Computed values

a-InGaZnO (In:Ga:Zn = 1:3:6), O atom (bonded to 1 In, 1 Ga and 1 Zn; 3.33 Å from the defect) at an O vacancy holding two H (charge +2; as one H on metal and a hydroxyl; the missing O was bonded to 3 In and 1 Zn; nearest metals In at 2.2 Å, In at 2.4 Å, Zn at 2.5 Å, In at 3.1 Å and In at 3.2 Å) by r²SCAN (remark: such values missed their lab check; a learned potential made the glass) -> ¹⁷O QCC (C_Q) 5.06 MHz, EFG tensor asymmetry 0.67